Crystal, Symmetry, Case, Method, Remark, Result
near-interface oxygen vacancy in a-HfO2/a-Al2O3, -, "layer: amorphous HfO2, distance from interface 1: 5.5 Å, bonded atoms: 3 Hf", DFT-HSE06, one site in one model; a metastable level; not converged with the cell's size; this method missed its lab check, "thermodynamic transition level ε(+1/0) relative to the valence band maximum of amorphous HfO2 4.15 eV; separation between the amorphous HfO2 conduction-band edge and the +1/0 trap level, EC − Et 1.40 eV; thermodynamic transition level ε(+1/0) relative to the valence band maximum of amorphous Al2O3 4.33 eV; separation between the amorphous Al2O3 conduction-band edge and the +1/0 trap level, EC − Et 1.11 eV"
the reaction 2 MoOCl4(g) + 9/2 H2(g) + NH3(g) → Mo2N(s) + 8 HCl(g) + 2 H2O(g), -, -, RPBE//rev-vdW-DF2, "this method missed its lab check, putting depositions too far uphill", "ZPE-uncorrected reaction energy (electronic energies only) 1.73 eV; ΔG_rxn (200 °C, each gas at 1 bar) -0.05 eV; ΔG_rxn (300 °C, each gas at 1 bar) -0.44 eV; ΔG_rxn (400 °C, each gas at 1 bar) -0.81 eV"
elemental silicon, -, "pair made of substitutional Te and substitutional Au, charge +1, spin 1, about C3v symmetry, nucleus: Si with 4 Si at 2.35 to 2.36 Å, 5.92 Å from the atom with the most spin, mean of 6 alike", DFT-HSE06, the ground state is unsure; the isotropic part lacks core polarization, weakest principal silicon-29 hyperfine coupling -7.86 MHz; ²⁹Si A-tensor principal component of second-largest magnitude -8.15 MHz; ²⁹Si HF tensor principal value Aii (largest in magnitude) -15.0 MHz
oxidation of the Ge-Ge bond in the Ge(GeH3)2(OH)-GeH3 cluster (a model for germanium) by H2O2 in the presence of HF in aqueous medium, -, "3 additional explicit water molecules, 1 M preassociated etchant, stepwise oxidation", LC-ωPBE-D3(BJ)/SMD//B3LYP-D4, this method missed its lab check; ωB97M-V's barriers for Ge and SiGe are far above those from measured etch rates, Gibbs energy of activation at 25 °C taken as the largest increase from the reactants or any preceding minimum 157.0 kJ/mol; base-10 logarithm of the per-bond Eyring rate in s⁻¹ at 25 °C and a pre-associated etchant concentration of 1 mol L⁻¹ -14.7
reaction Al(Me-amd)Cl* → AlCl* + Me-amd* on Al-terminated NiAl(100), -, "Me-amd: N,N'-dimethylacetamidinate", harmonic transition-state theory on rev-vdW-DF2, this method missed its lab check on barriers; a lower minimum than the products' lies just after the saddle, "lg(k_rev/s⁻¹) at 300 °C, site-normalised, unit coverages 6.3"
the reaction CH3CH2OH* → CH2CH2OH* + H* on Ir(111) precovered with 2.9 CH2CHCH2 per nm², -, 1.03 nm² cell, optB88-vdW//rev-vdW-DF2, the same calculation in rev-vdW-DF2 missed its lab check on clean surfaces' barriers; any barrier to entering the layer is left out, transition-state energy referenced to the vapor-phase reactant 0.42 eV
non-crystalline In-Zn oxide of metal composition In:Zn = 1:1, -, "Zn atom (bonded to 4 O; 2.61 Å from the defect) at interstitial H (charge -1; as H on metal; nearest metals In at 1.8 Å, Zn at 2.6 Å, In at 3.1 Å, Zn at 3.1 Å and Zn at 3.1 Å)", HSE06 on r2SCAN geometries, such values missed their lab check; a learned potential made the glass; usually not the lowest form at this charge, C_Q(⁶⁷Zn) -24.6 MHz
α-Al2O3, R-3c, "Os on Al's site, charge +2, spin 3/2, about C3 symmetry, nucleus: Al with 6 O at 1.84 to 1.98 Å, 3.52 Å from the atom with the most spin, mean of 3 alike", PBEsol on HSE06 geometries, "the sign means little, as η is near 1", aluminum-27 nuclear quadrupole coupling eQV_zz/h 2.33 MHz
amorphous Ga-Zn oxide (Ga:Zn = 2:1), -, "Zn atom (with a share of the trapped electrons; neighbours O at 2.06, 2.09 and 2.10 Å; nearest metal Ga at 2.41 Å; 1.31 Å from the defect) at an O vacancy (charge 0; the missing O was bonded to 2 Ga and 1 Zn; nearest metals Zn at 1.3 Å, Ga at 1.6 Å, Ga at 2.8 Å, Ga at 3.2 Å and Ga at 3.5 Å)", r2SCAN ΔSCF, not checked against measurements; a learned potential made the glass; includes a lasting rearrangement of the glass, Zn 2p BE shift vs. mean Zn BE of the defect-free film 0.64 eV
dinickel silicide, Pnma, "vacancy-mediated Ge diffusion, substitutional on the Ni site, paired with a Ni vacancy, b < a < c setting", PBEsol on r2SCAN geometries, not checked against measurements, "Eb(solute–vacancy), with Eb > 0 for attraction 0.30 eV"
a CuInP2S6-type monolayer of CuBiP2S6, -, "in a form with no polar shift, on its own relaxed lattice", DFT (LDA), not checked against measurements, energy difference from the polar phase 197.89 meV per 10-atom cell
clean β-Si3N4(0001) surface, -, "F atom (in BF2; bonded to B) of reacted BF3 (split into BF2 (on N and Si) and F (on Si)), adsorbate coverage of 0.67 per nm²", r2SCAN ΔSCF on r2SCAN+rVV10 geometries, "not checked against measurements; the surface is metastable, as it has a lower form; other products may be lower", "F 1s BE shift (reference: F attached to B in BF3 vapor) -1.02 eV; initial-state component of the F 1s binding energy shift with respect to F bound to B in gaseous BF3 0.76 eV; F 1s BE shift due to final-state effects, referenced to F bound to B in BF3 vapor -1.78 eV"